Simulation summary

[r2SCAN+D3(BJ)] SrI₂ (Pbca), Cl_I (3-fold site), 1 in 16: ΔE_sub = -0.8 eV
[r2SCAN+SOC] SrPd₄Ag (F-43m), Zr_Sr, 1 in 4: ΔE_sub = -0.3 eV
[LAK] LiNbO3-type MgTiO₃, Sr_Ti, 1 in 8 (remark: doubtful: it includes the strain energy of another functional's geometry): ΔE_sub = 7.4 eV
[r2SCAN+D4+SOC] SrZn₂Al₅ (Immm), Ga_Al (7-fold site), 1 in 20 (remark: doubtful: it includes the strain energy of another functional's geometry): ΔE_sub = -0.1 eV
[MACE-MPA-0 (machine-learned potential)] Pb6S5Se (Pmmm), Sb substituting for S (site 3 of 3), 1 in 10: ΔE_sub = 1.6 eV
[DFT (PBEsol)] 4H-BaRuO₃, Bi_Ru, 1 in 8: ΔE_sub = 1.0 eV
[r2SCAN+SOC] La2Rh4ZnGe3 (C222), As substituting for Ge (4-fold site), 1 in 9 (remark: doubtful: it includes the strain energy of another functional's geometry): ΔE_sub = -0.5 eV
[DFT (r2SCAN)] ordered MoS₀.₅SeTe₀.₅, As_Se (site 2 of 2) in a sheet, 1 in 12: ΔE_sub = 1.8 eV
[OFR2] YbBr₂ (Pbcn), Lu_Yb, 1 in 8 (remark: doubtful: a missing or small moment may come from starting with too little spin, or none): ΔE_sub = 3.1 eV
[hybrid DFT (HSE06)] NaPdTl₂F₆ (I4/mmm), Ge_Tl, 1 in 6 (remark: doubtful: the cell isn't fully relaxed): ΔE_sub = -2.8 eV
[DFT (r2SCAN)] GaAl6As7 (R3), Si substituting for As (site 1 of 3), 1 in 28: ΔE_sub = 2.4 eV
[DFT (LDA)] Ti₂ZnN MAX phase, Sb_Zn, 1 in 8 (remark: doubtful: it includes the strain energy of another functional's geometry): ΔE_sub = -1.5 eV
[PET-OMat-S (machine-learned potential)] Zr₄AuSnC₂ (P-6m2), Pd_Au, 1 in 4: ΔE_sub = 0.1 eV
[MS-B86bl] ordered Cd₀.₈Hg₀.₂S₀.₂Te₀.₈ (R3m), Se_S, 1 in 4 (remark: doubtful: it includes the strain energy of another functional's geometry): ΔE_sub = -0.2 eV
[DFT (PBEsol)] ZrCuGe (I4/mmm), Si_Ge, 1 in 10: ΔE_sub = -0.2 eV
[r2SCAN+rVV10] RuO₃ (P6₃22), S_O, 1 in 18 (remark: doubtful: it includes the strain energy of another functional's geometry): ΔE_sub = 0.6 eV